Computed values

With r2SCAN, we obtain for GaBAs$_{2}$ (No. 160) a heat of formation of -0.07 eV atom⁻¹.
With MS-B86bl, we obtain for IrTi$_{5}$ (No. 65) (remark: doubtful: it includes the strain energy of another functional's geometry) a heat of formation of -0.33 eV atom⁻¹.
With HSE06, we obtain for YPt2Ge2 (P4/nmm) (at 9 GPa) a computed energy band gap of 0.00 eV.
Calculations on NiCo$_{2}$Fe$_{9}$ (No. 123) with PBEsol yield a heat of formation of 0.00 eV atom⁻¹.
With OFR2, we obtain for MnRh2WO8 (P2/m) (remark: doubtful: it includes the strain energy of another functional's geometry) a heat of formation of -1.53 eV atom⁻¹.
Calculations on BiPtBaO$_{6}$ (No. 149) with r2SCAN (remark: doubtful: the average over energy may be far from the value at the Fermi level itself, and can even change the other way) yield a D(E) averaged from about 0.4 eV below to about 0.4 eV above E$_{F}$ of 0.623 states/eV per atom.
With PBEsol+DMFT, we obtain for CuCo$_{5}$Nb$_{6}$ (No. 71) a max. long-lived d moment (PM state) of 0.933 μ_B, a highest instantaneous on-site magnetic moment of the d electrons of 1.766 μ_B and a mass enhancement factor of 2.272.
With HSE06, we obtain for CuIrNb$_{2}$Ti$_{2}$ (No. 123) a D(E) averaged from about 0.2 eV below to about 0.2 eV above E$_{F}$ of 0.609 states/eV per atom.